First-principles data

Formula; Symmetry; Method; Result; measured
Y3In; Immm, No. 71; DFT (r2SCAN); resistivity–mean free path product along the worst axis 20.6 ×10⁻¹⁶ Ω m²; -
CaC2O4; Pmna, No. 53; DFT (r2SCAN); bulk modulus K 52 GPa; -
Li4Dy3ScS8; R-3m, No. 166; DFT (r2SCAN); E_form -2.09 eV atom⁻¹; -
Sr2P3; Pnna, No. 52; DFT (r2SCAN); theoretical band gap 0.00 eV; -
YZrAu2; Amm2; DFT (r2SCAN); DOS(E_F) (with SOC) 0.68 per eV per atom; -
ZrWO4; I4_1/amd, No. 141; r2SCAN+U shifted to the HSE06 gap; "theoretical E_onset − E_g 0.54 eV; direct absorption onset at α = 10 μm⁻¹ 4.67 eV; α_dir(589 nm) 0.00 per μm; ideal solar cell efficiency η (thickness L = 0.5 μm, direct absorption) 3.3 %"; -
Ag3NbF8; C222, No. 21; r2SCAN+rVV10; "m_e* along b 10 m_e; electron effective mass along the a axis 12 m_e; effective electron mass in the c direction 19 m_e"; -
ZrCuGe2; P4/nmm; DFT (r2SCAN); "colour parameter L* 79; color coordinate a* -3; b* coordinate in CIELAB colour space 6; metric chroma C*_ab 7"; -
ZnAl2; P-3m1, No. 164; DFT (r2SCAN); "width of the hyperbolic frequency range 0.00 eV; average interband ε₂ between 800 and 2500 nm 48"; -
HfNi2Rh; P4/mmm, No. 123; DFT (r2SCAN); bulk modulus K 207 GPa; -
Ta2IrSi2; C2/m, No. 12; DFT (r2SCAN); "real part of the dielectric constant at a wavelength of 633 nm 7.8; absorptive part ε_2 of the complex permittivity for 633 nm light 23"; -
MgCoNi14; Amm2; DFT (r2SCAN); "magnetisation μ_0M 0.74 T; spin polarization at E_F -72 %"; -
SbH2Cl6; C2/c; r2SCAN+rVV10; magnetic moment per atom 0.00 μB/atom; -
C12H10AgN3O5; C2, No. 5; r2SCAN+rVV10 shifted to the HSE06 gap; "direct absorption onset at α = 1 μm⁻¹ 3.29 eV; theoretical E_onset − E_g 0.02 eV; direct absorption onset at α = 10 μm⁻¹ 4.66 eV; α_dir(589 nm) 0.00 per μm; ideal solar cell efficiency η (thickness L = 0.5 μm, direct absorption) 2.1 %"; -
Mg2SiO4; P-3m1, No. 164; DFT (r2SCAN); "slope of E_g versus pressure 58.5 meV/GPa; theoretical hydrostatic deformation potential of the gap (dE_g/dlnV) -7.11 eV; theoretical hydrostatic deformation potential of the lowest direct gap (dE/d ln V) -7.11 eV; bulk modulus 122 GPa"; Mg2SiO4 (forsterite, Pnma): bulk modulus 130 GPa
Sc5Rh4Si6; Immm, No. 71; DFT (r2SCAN); DOS(E_F) 0.45 per eV per atom; -